Cu1 Ga1 Se4 Si1 [I-4]
functional: derived from AMSET without the carriers' screening of phonons (r2SCAN's bands fitted to HSE06's, with spin-orbit coupling), and from the phonons' Boltzmann equation (r2SCAN)
maximum n-type thermoelectric figure of merit at 600 K (κL scaled from 300 K): 0.13

Ca1 Cu2 O4 [I41/a]
functional: derived from AMSET without the carriers' screening of phonons (r2SCAN's bands fitted to HSE06's, with spin-orbit coupling), and from the phonons' Boltzmann equation (r2SCAN+rVV10)
maximum n-type thermoelectric figure of merit at 600 K (κL scaled from 300 K): 0.056

Ga1 Li1 S1 Te1 [I212121]
functional: derived from AMSET without the carriers' screening of phonons (r2SCAN's bands fitted to HSE06's, with spin-orbit coupling), and from the phonons' Boltzmann equation (r2SCAN+rVV10)
maximum n-type thermoelectric figure of merit at 600 K (κL scaled from 300 K): 0.206

Rb2 Te3 Zr1 [P21/c]
functional: derived from AMSET without the carriers' screening of phonons (r2SCAN's bands fitted to HSE06's, with spin-orbit coupling), and from the phonons' Boltzmann equation (r2SCAN+rVV10)
maximum n-type thermoelectric figure of merit at 600 K (κL scaled from 300 K): 0.73

ordered AlSb0.5P0.5 [I-42d]
functional: derived from AMSET without the carriers' screening of phonons (r2SCAN's bands fitted to HSE06's, with spin-orbit coupling), and from the phonons' Boltzmann equation (r2SCAN)
maximum n-type thermoelectric figure of merit at 600 K (κL scaled from 300 K): 0.112

Ge1 Se2 Sr1 [P21/c], temperature: 600, bands: hse06, carriers: electrons, doping: 19
functional: derived from AMSET without the carriers' screening of phonons (r2SCAN's bands fitted to HSE06's, with spin-orbit coupling), and from the phonons' Boltzmann equation (r2SCAN+rVV10)
maximum n-type thermoelectric figure of merit at 600 K (κL scaled from 300 K): 0.317

half-Heusler YNiSb
functional: derived from AMSET without the carriers' screening of phonons (r2SCAN's bands fitted to HSE06's, with spin-orbit coupling), and from the phonons' Boltzmann equation (r2SCAN+rVV10)
maximum n-type thermoelectric figure of merit at 600 K (κL scaled from 300 K): 0.997

Cd2 Hg1 Te3 [Cmc21]
functional: derived from AMSET without the carriers' screening of phonons (r2SCAN's bands fitted to HSE06's, with spin-orbit coupling), and from the phonons' Boltzmann equation (r2SCAN+rVV10)
maximum n-type thermoelectric figure of merit at 600 K (κL scaled from 300 K): 0.452

Mg3HgTe4 [I-42m], temperature: 600, bands: hse06, carriers: electrons, doping: 19
functional: derived from AMSET without the carriers' screening of phonons (r2SCAN's bands fitted to HSE06's, with spin-orbit coupling), and from the phonons' Boltzmann equation (r2SCAN+rVV10)
maximum n-type thermoelectric figure of merit at 600 K (κL scaled from 300 K): 0.188

MgCdS2 [P-4m2]
functional: derived from AMSET without the carriers' screening of phonons (r2SCAN's bands fitted to HSE06's, with spin-orbit coupling), and from the phonons' Boltzmann equation (r2SCAN)
maximum n-type thermoelectric figure of merit at 600 K (κL scaled from 300 K): 0.0318

Ba3AsP2 [P-62m]
functional: derived from AMSET without the carriers' screening of phonons (r2SCAN's bands fitted to HSE06's, with spin-orbit coupling), and from the phonons' Boltzmann equation (r2SCAN+rVV10)
maximum n-type thermoelectric figure of merit at 600 K (κL scaled from 300 K): 0.237

Ga1 P1
functional: derived from AMSET without the carriers' screening of phonons (r2SCAN's bands fitted to HSE06's, with spin-orbit coupling), and from the phonons' Boltzmann equation (r2SCAN+rVV10)
maximum n-type thermoelectric figure of merit at 600 K (κL scaled from 300 K): 0.061

wurtzite MgSe
functional: derived from AMSET without the carriers' screening of phonons (r2SCAN's bands fitted to HSE06's, with spin-orbit coupling), and from the phonons' Boltzmann equation (r2SCAN+rVV10)
maximum n-type thermoelectric figure of merit at 600 K (κL scaled from 300 K): 0.0179

cubic spinel ZnIn2O4
functional: derived from AMSET without the carriers' screening of phonons (r2SCAN's bands fitted to HSE06's, with spin-orbit coupling), and from the phonons' Boltzmann equation (r2SCAN)
maximum n-type thermoelectric figure of merit at 600 K (κL scaled from 300 K): 0.015

Cu2 Hg1 S4 Si1 [Pmn21]
functional: derived from AMSET without the carriers' screening of phonons (r2SCAN's bands fitted to HSE06's, with spin-orbit coupling), and from the phonons' Boltzmann equation (r2SCAN+rVV10)
maximum n-type thermoelectric figure of merit at 600 K (κL scaled from 300 K): 0.28

Cu1 In1 Mg2 Se4 [I-42m], temperature: 300
functional: derived from AMSET without the carriers' screening of phonons (r2SCAN's bands fitted to HSE06's, with spin-orbit coupling), and from the phonons' Boltzmann equation (r2SCAN+rVV10)
maximum n-type thermoelectric figure of merit at 600 K (κL scaled from 300 K): 0.094